At the vdW-DF2 level, NH2 on O-precovered W(110) (half monolayer, threefold hollows, 2×1 periodicity) (intact molecule, surface coverage 0.88 nm^-2) shows a length of the shortest adsorbate-to-surface N-W bond of 2.18 Å.